Computed values

Q: What does PET-OMAD-S+D3(BJ) (machine-learned potential) give for ordered ZnS0.8Te0.2 (Imm2)?
A: The Hill shear modulus is 31.98 GPa, the Young's modulus (Voigt–Reuss–Hill average) is 83.89 GPa, the ω_max(Γ) of the simulation cell is 346.6 cm^-1, the Poisson's ratio from the Hill-averaged bulk and shear moduli is 0.312, the longitudinal wave velocity of the polycrystalline aggregate is 4.930 km/s and the transverse sound velocity vt of the polycrystalline aggregate is 2.579 km/s.

Q: What does LDA give for Ca3Mg3N4 (C2) (remark: doubtful)?
A: The average ε∞ is 7.205 and the directionally averaged long-wavelength refractive index is 2.684.

Q: What does r2SCAN give for Ca2SnS3 (P-3m1)?
A: The enthalpy of formation is -1.74 eV/atom.

Q: What does PBEsol give for ordered Mg0.5Zn0.5Se0.75Te0.25 (Cm) (remark: without LO-TO splitting)?
A: The maximum zone-center phonon frequency (no LO-TO splitting) is 285 cm^-1.

Task: estimate the r2SCAN result for cadmium sulfide (R3m).
Answer: static dielectric constant 9.0
As measured, CdS (P63mc) has a static permittivity of 9.53 (300 K, for longitudinal acoustic mode).

Task: estimate the r2SCAN result for PdNi5 (Cmmm) (remark: without LO-TO splitting).
Answer: maximum zone-center phonon frequency (no LO-TO splitting) 281 cm^-1

Q: What does r2SCAN+D4 give for barium gallate (Ama2)?
A: The volume is 15.6 A^3/atom.

Task: estimate the PBEsol result for MgCdZnO3 (P3m1) (uniaxially strained by +0.75% along [1-100]).
Answer: volume 13.2 A^3/atom

Task: estimate the PBE0 result for MgCd2C3N6 (C2/m) (remark: doubtful: it includes the strain energy of another functional's geometry).
Answer: enthalpy of mixing ΔH_mix from the R-3m end members MgCN2 and CdCN2 4.194 meV per atom

Q: What does N12 give for CoZn5 (R32)?
A: The electronic DOS in a window of about ±0.2 eV centered on the Fermi energy is 0.430 states/eV per atom.

Q: What does r2SCAN+D3(BJ)-ATM give for Ba2ScO3F (P4/nmm)?
A: The average ε∞ is 3.620, the directionally averaged long-wavelength refractive index is 1.903 and the birefringence (ne − no) is -0.050.

Q: What does r2SCAN give for Tl4AsBi3 (P-43m)?
A: The enthalpy of formation is 0.16 eV/atom.

Task: estimate the r2SCAN result for ordered Mg0.5Cd0.5S0.5Se0.5 (Pmm2) (biaxially strained by -0.8% in the (010) plane) (remark: without LO-TO splitting).
Answer: maximum zone-center phonon frequency (no LO-TO splitting) 341 cm^-1

Q: What does r2SCAN give for PbHOBr (P63mc) (remark: without LO-TO splitting)?
A: The maximum zone-center phonon frequency (no LO-TO splitting) is 3713 cm^-1.

Task: estimate the r2SCANh result for NdHI2 (P63/mmc) (+0.75% shear strain between [11-20] and [0001]).
Answer: total magnetic moment per atom 0.75 μB per atom

Task: estimate the PET-OMAD-S (machine-learned potential) result for BeCd3Te4 (I-42m).
Answer: incompressibility 43 GPa